Computed values

Ti$_3$MoCuNi (space group I4/mmm); DFT (LDA) (remark: doubtful: it includes the strain energy of another functional's geometry); ΔH$_{mix}$ relative to Ti$_3$MoCu$_2$ (P4/mmm) and Ti$_3$MoNi$_2$ (P4/mmm): 3.725 meV per atom
Ti$_6$Mo$_2$Cu$_3$Ni (space group I4mm); MS-B86bl (remark: doubtful: it includes the strain energy of another functional's geometry); ΔH$_{mix}$ relative to Ti$_3$MoCu$_2$ (P4/mmm) and Ti$_3$MoNi$_2$ (P4/mmm): 2.965 meV per atom